First-principles data

harmonic transition-state theory on optB88-vdW//rev-vdW-DF2 gives the MoI₂(a) + H(a) → MoI(a) + HI(a) reaction on the Si-terminated (101̄1) slab of hexagonal MoSi₂ (remark: the same calculation in rev-vdW-DF2 missed its lab check on barriers; the saddle is only one stage's, and another may be higher; DFT didn't follow the whole path) a lg(k_f/s⁻¹) at 200 °C, site-normalised, unit coverages of -2.7, a lg(k_f/s⁻¹) at 300 °C, site-normalised, unit coverages of 0.1, a lg(k_f/s⁻¹) at 400 °C, site-normalised, unit coverages of 2.0 and a log10(k_rev/s⁻¹) at 300 °C, per site at unit coverages of 11.2.
harmonic transition-state theory on optB88-vdW//rev-vdW-DF2 predicts that the reaction MoH((CH3)3CN)2Cl* + H* → Mo((CH3)3CN)2Cl* + H2* on Mo(110) (remark: the same calculation in rev-vdW-DF2 missed its lab check on barriers; a ligand is bound by another atom than usual; probably too high; only an estimate, as no saddle converged; further bonds break past the saddle) has a lg(k_f/s⁻¹) at 200 °C, site-normalised, unit coverages of -1.1, a lg(k_f/s⁻¹) at 300 °C, site-normalised, unit coverages of 1.7 and a lg(k_f/s⁻¹) at 400 °C, site-normalised, unit coverages of 3.7.
harmonic transition-state theory on RPBE//rev-vdW-DF2 predicts that the reaction cyclo[CCHCHCHCH]* → cyclo[CCCHCHCH]* + H* on Si-terminated ZrSi2(021) (axes c < a < b) has a log10(k_1/s⁻¹), forward step, T = 200 °C of 6.1, a log10(k_1/s⁻¹), forward step, T = 300 °C of 7.4, a log10(k_1/s⁻¹), forward step, T = 400 °C of 8.3 and a log10(k_rev/s⁻¹) at 300 °C, per site at unit coverages of 3.2.
harmonic transition-state theory on optB88-vdW//rev-vdW-DF2 gives the elementary step C₂H₆* → 2CH₃* on the Ru(101̄1) surface (remark: the same calculation in rev-vdW-DF2 missed its lab check on barriers; only an estimate, as no saddle converged) a log10(k_1/s⁻¹), forward step, T = 200 °C of -5.0, a log10(k_1/s⁻¹), forward step, T = 300 °C of -1.8, a log10(k_1/s⁻¹), forward step, T = 400 °C of 0.4, a log10(k_rev/s⁻¹) at 300 °C, per site at unit coverages of -6.4 and a log₁₀ of the surface reaction probability per collision from the gas phase at 300 °C of -13.0.
harmonic transition-state theory on optB88-vdW//rev-vdW-DF2 gives the reaction Ni(Me-amd)* → Ni(CH3NC(CH2)NCH3)* + H* on Si-terminated NiSi2(111) (Me-amd: N,N'-dimethylacetamidinate) (remark: the same calculation in rev-vdW-DF2 missed its lab check on barriers) a log10(k_1/s⁻¹), forward step, T = 200 °C of -2.1, a log10(k_1/s⁻¹), forward step, T = 300 °C of 0.3, a log10(k_1/s⁻¹), forward step, T = 400 °C of 2.0 and a log10(k_rev/s⁻¹) at 300 °C, per site at unit coverages of 8.0.
harmonic transition-state theory on optB88-vdW//rev-vdW-DF2 gives the reaction hfac* + O* → CF3C(O)CC(CF3)O* + OH* on Rh(211) (hfac: hexafluoroacetylacetonate) (remark: the same calculation in rev-vdW-DF2 missed its lab check on barriers; the barrier may be too low, as DFT didn't follow the whole path) a lg(k_f/s⁻¹) at 200 °C, site-normalised, unit coverages of 0.4, a lg(k_f/s⁻¹) at 300 °C, site-normalised, unit coverages of 2.7, a lg(k_f/s⁻¹) at 400 °C, site-normalised, unit coverages of 4.3 and a log10(k_rev/s⁻¹) at 300 °C, per site at unit coverages of 4.8.
harmonic transition-state theory on rev-vdW-DF2 predicts that CH₂N(ads) → HCN(ads) + H(ads) on the Co(0001) surface (remark: this method missed its lab check on barriers) has a log10(k_1/s⁻¹), forward step, T = 200 °C of 6.0, a log10(k_1/s⁻¹), forward step, T = 300 °C of 7.3, a log10(k_1/s⁻¹), forward step, T = 400 °C of 8.2 and a log10(k_rev/s⁻¹) at 300 °C, per site at unit coverages of 4.3.
harmonic transition-state theory on RPBE//rev-vdW-DF2 predicts that MoO(NH)* → MoON* + H* on the Mo/N-terminated β-Mo₂N(001) surface has a log10(k_1/s⁻¹), forward step, T = 200 °C of -2.7, a log10(k_1/s⁻¹), forward step, T = 300 °C of 0.1, a log10(k_1/s⁻¹), forward step, T = 400 °C of 2.0 and a log10(k_rev/s⁻¹) at 300 °C, per site at unit coverages of 5.3.
harmonic transition-state theory on optB88-vdW//rev-vdW-DF2 gives SiBr₃I(a) → SiBr₃(a) + I(a) on the Si-terminated (101̄2) face of TaSi₂ (remark: the same calculation in rev-vdW-DF2 missed its lab check on barriers) a log10(k_1/s⁻¹), forward step, T = 200 °C of 10.9, a log10(k_1/s⁻¹), forward step, T = 300 °C of 11.2, a log10(k_1/s⁻¹), forward step, T = 400 °C of 11.4 and a log₁₀ of the surface reaction probability per collision from the gas phase at 300 °C of -0.8.
harmonic transition-state theory on RPBE//rev-vdW-DF2 predicts that the reaction CoH(PF3)3* → CoH(PF3)2* + PF3* on Co/Si-terminated CoSi(100) has a log10(k_1/s⁻¹), forward step, T = 200 °C of 8.9, a log10(k_1/s⁻¹), forward step, T = 300 °C of 9.5, a log10(k_1/s⁻¹), forward step, T = 400 °C of 10.0 and a log10(k_rev/s⁻¹) at 300 °C, per site at unit coverages of -2.3.
harmonic transition-state theory on RPBE//rev-vdW-DF2 gives the surface dissociation step Ti(NH)Br₄* + * → Ti(NH)Br₃* + Br* on N/Ti-terminated TiN(100) a log10(k_1/s⁻¹), forward step, T = 200 °C of 9.1, a log10(k_1/s⁻¹), forward step, T = 300 °C of 9.7, a log10(k_1/s⁻¹), forward step, T = 400 °C of 10.1 and a log10(k_rev/s⁻¹) at 300 °C, per site at unit coverages of 2.0.
harmonic transition-state theory on optB88-vdW//rev-vdW-DF2 predicts that the elementary step NCCN* → 2CN* on the Ir(211) surface (remark: the same calculation in rev-vdW-DF2 missed its lab check on barriers) has a log10(k_1/s⁻¹), forward step, T = 200 °C of 8.5, a log10(k_1/s⁻¹), forward step, T = 300 °C of 9.4, a log10(k_1/s⁻¹), forward step, T = 400 °C of 10.1 and a log10(k_rev/s⁻¹) at 300 °C, per site at unit coverages of -0.9.